DFT results

3C-SiC in F-43m, Ca on Si's site, charge -1, 1 unpaired electron, no free-carrier scattering | r2SCAN + T-matrix and Boltzmann transport (remark: this method missed its lab check on dopants that give free carriers; the defect's scattering is probably a little low; leaves out scattering by the defect's spin or reorientation; may not be converged in the phonon mesh) | defect concentration n_d that lowers κ_L by 10% at 300 K: 2.5e+18 cm^-3 | defect concentration n_d that lowers κ_L by 50% at 300 K: 6.6e+19 cm^-3